At the GGA-PBEsol level, trigonal Sr₃RuFe₂O₉ (P-3m1) shows a density of states within about 0.4 eV of the Fermi level of 0.416 states/eV per atom, a spin polarisation near the Fermi level of 24.02 % and a largest spin moment on one atom of 2.934 μB.

At the rev-vdW-DF2 level, Hf3PtTe8 (P-3m1) shows a density of states within about 0.4 eV of the Fermi level of 0.299 states/eV per atom.

According to GGA-PBEsol, orthorhombic Ba₃Mn₂O₇ (Imm2) has a density of states within about 0.4 eV of the Fermi level of 0.207 states/eV per atom, a spin polarisation near the Fermi level of 96.65 % and a largest spin moment on one atom of 2.625 μB.

According to GGA-PBEsol, tetragonal Rh₄AuMg₃ (I4₁/amd) (under 10 GPa) has a density of states within about 0.4 eV of the Fermi level of 0.786 states/eV per atom.

At the GGA-PBEsol level, orthorhombic CrFePt₂ (Pmmn) (remark: doubtful) shows a density of states within about 0.4 eV of the Fermi level of 0.871 states/eV per atom, a spin polarisation near the Fermi level of -43.71 %, a largest spin moment on one atom of 2.686 μB and an energy relative to the Pmm2 order of -71.71 meV/atom.

At the GGA-PBEsol level, tetragonal ScPd₄ZnGa₂ (I-4m2) shows a density of states within about 0.4 eV of the Fermi level of 0.350 states/eV per atom and an energy relative to the P4/mmm order with 100% unlike pairs of -10.48 meV/atom.

At the r2SCAN+rVV10 level, trigonal ordered Hf₀.₂Zr₀.₈SeTe (P3m1) (+3% axial strain along [1-100] at fixed cross-section) shows a density of states within about 0.4 eV of the Fermi level of 0.220 states/eV per atom, an energy relative to the unstrained cell of 6.894 meV/atom and a uniaxial stress, positive in tension of 2.689 GPa.

At the HSE06 hybrid DFT level, triclinic FeRh₂Te₄ (P-1) shows a density of states within about 0.4 eV of the Fermi level of 0.254 states/eV per atom and a largest spin moment on one atom of 3.455 μB.

At the HSE06 hybrid DFT level, rhombohedral W₆Cu₇ (R-3m) (+1% [1-100] uniaxial strain) shows a density of states within about 0.4 eV of the Fermi level of 0.475 states/eV per atom.

According to GGA-PBEsol, trigonal Sn₅Ge₁₀Pb (P3m1) (+1% biaxial strain parallel to (0001)) has a density of states within about 0.4 eV of the Fermi level of 0.139 states/eV per atom and a mean in-plane stress, positive in tension of 1.115 GPa.

At the AM05 level, Ta2V2Si4As3P (I4mm) shows a density of states within about 0.4 eV of the Fermi level of 0.286 states/eV per atom.

At the r2SCAN meta-GGA level, monoclinic Co₅Pd₂Ni₅ (C2/m) (-2% biaxial strain parallel to (010)) shows a density of states within about 0.4 eV of the Fermi level of 0.855 states/eV per atom, a spin polarisation near the Fermi level of -68.78 %, a largest spin moment on one atom of 2.020 μB, an energy relative to the unstrained cell of 8.946 meV/atom and a mean in-plane stress, positive in tension of -6.467 GPa.

According to DFT-LDA, trigonal Sr₂AgHgBi₂ (P3m1) has a density of states within about 0.4 eV of the Fermi level of 0.266 states/eV per atom.

According to HSE06 hybrid DFT, tetragonal AlCrRh₄Ga₂ (P4/mmm) (under 6 GPa) has a density of states within about 0.4 eV of the Fermi level of 0.331 states/eV per atom and a largest spin moment on one atom of 3.305 μB.

At the r2SCAN meta-GGA level, orthorhombic Pt₂NiCu₉ (Cmmm) shows a density of states within about 0.4 eV of the Fermi level of 0.541 states/eV per atom.

At the rVV10 level, trigonal ordered ZrSe₁.₂Te₀.₈ (P-3m1) shows a density of states within about 0.4 eV of the Fermi level of 0.298 states/eV per atom, a shear modulus (Hill average) of 20.05 GPa, a Young's modulus (Hill average) of 49.79 GPa, an elastic constant C11 of 85.74 GPa, an elastic constant C12 of 19.67 GPa and an elastic constant C13 of 13.02 GPa.